Calculated properties

Compound, Symmetry, System, Theory, Remark, Result
Ni9GaB8, Cmcm, "(010) surface, no spin", r2SCAN meta-GGA, -, work function 4.94 eV
tetragonal Zr4VNi4P4, I4/m, -, r2SCAN meta-GGA, -, magnetic moment 0.00 μB/atom
cubic PbCd6O8, Fm-3m, -, r2SCAN meta-GGA, -, density 8.02 g/cm³; energy above competing phases 27 meV/atom; cohesive energy 3.32 eV/atom
tetragonal Cu3GeS4, I-42m, -, r2SCAN meta-GGA, -, shear modulus 34 GPa; Young's modulus 90 GPa
triclinic Sr24CoIr7O48, P-1, -, r2SCAN meta-GGA, the magnetic order is undecided, magnetic moment 0.01 μB/atom
tetragonal ordered Ge0.5Si0.5Se2, I-4, -, r2SCAN meta-GGA, -, volume 27.3 Å³/atom
6H-SiC, P63mc, "temperature: 300, carriers: electrons, doping: 19", r2SCAN meta-GGA, -, "ratio of the best axis's peak power factor with electrons at 300 K by AMSET to the worst axis's at that doping 4.6; peak figure of merit with electrons at 300 K for an assumed lattice 1.06; electrons' deformation potential 3.6 eV; electronic permittivity, as AMSET was given it 6.6; static permittivity, as AMSET was given it 9.9; polar phonon's effective energy 121 meV"
La24DyGa7O48, Cm, -, r2SCAN meta-GGA, -, shear modulus 45 GPa; Young's modulus 121 GPa